With HISS, we obtain for substitutional Mo on the Si site near the interface of amorphous SiO$_{2}$ on monolayer MoS$_{2}$ (within a-SiO$_{2}$, 3.1 Å beyond interface 2, first shell of 4 O) (remark: one site in one model; shallow levels aren't counted; includes a wider rearrangement of the stack) an energetically favored charge state with E$_{F}$ at the top of the valence band of monolayer MoS$_{2}$ of 1 e and a most stable charge state for E$_{F}$ at the CBM of single-layer MoS$_{2}$ of 0.00 e.

Calculations on S on O's site near the interface of amorphous Al2O3 on monolayer MoS2 (3.6 Å into the amorphous Al2O3 from interface 1, at a site bonded to 3 Al) with HISS (remark: one site in one model; shallow levels aren't counted; includes a wider rearrangement of the stack) yield an energetically favored charge state with E$_{F}$ at the top of the valence band of monolayer MoS$_{2}$ of 2 e and a most stable charge state for E$_{F}$ at the CBM of single-layer MoS$_{2}$ of 0.00 e.